| formula | symmetry | system | method | d_min(He-Al) [Å] | d_min(He-Ni) [Å] | He distance to the closest unrelaxed Al site (occupied sites only) [Å] | shortest He–V_Ni distance [Å] |
|---|---|---|---|---|---|---|---|
| Ni2Al3 | P-3m1 | He trapped at a vacancy of Ni, He next to 8 Al and 5 Ni | r2SCAN | 2.46 | 2.84 | 2.32 | 2.8 |